* amorphous InGaZnO4 (cooled at 270 K/ps), Ga atom (neighbours O at 1.78, 1.80 and 1.80 Å; nearest metal Ga at 3.17 Å; 2.43 Å from the defect) at an O vacancy (charge +2; the missing O was bonded to 1 In, 1 Ga and 2 Zn; nearest metals In at 2.2 Å, Ga at 2.4 Å, Zn at 2.4 Å, Zn at 2.5 Å and In at 3.6 Å): r2SCAN ΔSCF (remark: not checked against measurements; a learned potential made the glass; without the cell's charged background, about 0.2 eV higher per unit of positive charge) core-level Ga 2p binding-energy shift (relative to its element's mean in the defect-free film) 1.38 eV